An O atom (bonded to 2 In, 1 Ga and 1 Zn; 3.46 Å from the defect) at an O vacancy (charge +2; the missing O was bonded to 1 In, 1 Ga and 2 Zn; nearest metals Zn at 1.9 Å, Ga at 2.0 Å, Zn at 2.4 Å, In at 2.5 Å and Ga at 3.2 Å) in amorphous InGaZnO4 was studied in DFT (r2SCAN) (remark: not checked against measurements; a learned potential made the glass; without the cell's charged background, about 0.2 eV higher per unit of positive charge; with the core hole its sign may differ), where its initial-state chemical shift of the O 1s binding energy from its mean in the defect-free film equals 0.13 eV and its initial-state O 1s core-level binding energy shift relative to the same atom in the defect-free structure equals -0.27 eV.

a V_O–2H complex near the Al2O3/GaN(0001) interface (Al2O3/GaN interface #1 (Ga-polar, (0001)), 0.8 Å on the amorphous Al2O3 side) was studied in hybrid DFT (HSE06) (remark: one site in one model; the passivant doesn't stay bonded at the defect), where its net spin moment, q = +3 equals 1 Bohr magnetons and its maximum Hirshfeld spin moment on a single atom (Ga), charge state +3 equals 0.39 Bohr magnetons.

O2 on zinc-blende ZnS(110) covered by one H2S per top-layer Zn, one third dissociated to SH + H (0.82 intact molecules per nm²) was studied in ωB97M-V//r2SCAN+rVV10 (remark: not checked against measurements; at best metastable, as a reacted form is lower in r2SCAN+rVV10), where its adsorbate binding energy Eb (more negative = stronger binding) equals -0.14 eV.

A Si atom (bonded to C and 3 Cl) of intact adsorbed SiMeCl3 on Ru(0001), with a quarter layer of O in hcp hollows (2×2) (coverage 0.99 per nm²) was studied in RPBE ΔSCF on r2SCAN+rVV10 geometries (remark: not checked against measurements; at best metastable, as a reacted form is lower), where its core-level Si 2p3/2 binding-energy shift (relative to Si bonded to C and 3 Cl in gaseous SiMeCl3, after adding the adsorbate-free surface's work function) equals -1.27 eV.

The reaction HF(g) → HF(surface, split or whole) on rearranged clean β-Si3N4(0001) + 1.3 adsorbed HF per nm² (surface unit cell of 1.50 nm²) was studied in rev-vdW-DF2//r2SCAN+rVV10 (remark: not checked against measurements; its edge-sharing tetrahedra may be unusually reactive), where its ΔEr averaged over coverage from 0 to this value equals -3.99 eV and its mean energy change of the reaction on going from 0.7 nm⁻² to this coverage equals -4.01 eV.

Within PBE0-D3(BJ)/SMD//B3LYP-D4, aqueous-phase rupture of the Si–N linkage in Si(CH3)(OH)2-NHSiH3, a cluster mimicking SiCN, by a pair of HF molecules (3 extra explicit H2O, [preassociated etchant] = 1 M, associative mechanism) (remark: this method missed its lab check; the change with temperature is unreliable; ωB97M-V's Si-N barriers are far below those from measured etch rates) is found to have a log10 of the per-bond transition state theory rate in s⁻¹ at 80 °C with 1 M preformed etchant complex of 4.9.

Interstitial Be at the perfect 60° dislocation in Si (Fd-3m) (Burgers vector 1/2⟨110⟩, line along ⟨110⟩, glide plane (111), core structure: glide set, with a 5/7 ring and its core atoms paired along the line, one defect per 15.4 Å of line) was studied in DFT (r2SCAN), where its nearest-neighbour distance of Be in the bulk, charge state +1 equals 2.29 Å, its Löwdin atomic charge on Be in the bulk (q = +1) equals 1.52 e and its Hirshfeld-projected atomic moment of beryllium in the bulk for defect charge +1 equals 0.21 Bohr magnetons.

the reaction MoCp2Cl2(g) + 5 O2(g) → Mo(s) + Cl2(g) + 10 CO(g) + 5 H2(g) was studied in optB88-vdW//rev-vdW-DF2 (remark: this method missed its lab check, putting depositions too far uphill), where its electronic energy change of the reaction, ΔE equals -6.48 eV, its Gibbs reaction energy at 200 °C, all gases at 1 bar each equals -15.00 eV, its Gibbs reaction energy at 300 °C, all gases at 1 bar each equals -16.48 eV and its Gibbs reaction energy at 400 °C, all gases at 1 bar each equals -17.97 eV.

a parallel bilayer of CdI2-type ZnCl2 on PtS2, strained to a common lattice, AbC AbC stacked (stacking order: bottom → top, anions: uppercase, in-plane lattices: strained to match) was studied in r2SCAN+rVV10 (remark: not checked against measurements; rough, as the fitted sliding curve is poor), where its interlayer shear frequency ωS in the rigid-layer model equals 17.3 1/cm.

Within rev-vdW-DF2, an ordered monolayer of the thiol C10H5F17S (R-SH → RS* + H*, R = 1H,1H,2H,2H-perfluorodecyl, H* on a surface anion) on clean GaN(10-10) surface (areal density 2.03 nm⁻², 1-molecule supercell) (remark: this kind of calculation missed its lab check; such tilts were far too large) is found to have a polar angle of the tail axis measured from the substrate normal of 63 deg.

The etch step (*Ge)SiH2F + HF(g) + H2O(g) → *GeH + H2O(g) + SiH2F2(g) (HF breaking the last Si-Ge back bond, with H2O as the proton's relay) on H-terminated Ge(111) (one H per surface Ge atom) (1.25 nm² supercell) was studied in HSE06-D3(BJ)//r2SCAN+rVV10 with a CCSD(T) cluster correction (remark: not checked against measurements), where its co-adsorption energy of the two reactant molecules (negative if bound) equals -0.64 eV, its E_rxn (non-interacting products minus non-interacting reactants) equals -1.15 eV, its ΔE (separated reactants → adsorbed products) equals -1.58 eV and its ΔE for desorbing both volatile reaction products equals 0.43 eV.

Within PBEsol on HSE06 geometries, the La_Hf–Y_Hf complex in HfZrO4 (Pc) (polar orthorhombic phase, Hf and Zr in alternate (001) planes, charge -1, spin 1/2, about C1 symmetry, nucleus: Zr with 7 O at 2.04 to 2.30 Å, 4.04 Å from the atom with the most spin) (remark: this charge is never the stable one; the isotropic part lacks core polarization) is found to have a b(⁹¹Zr) (axial hf coupling, A∥ = a + 2b) of -5.81 MHz.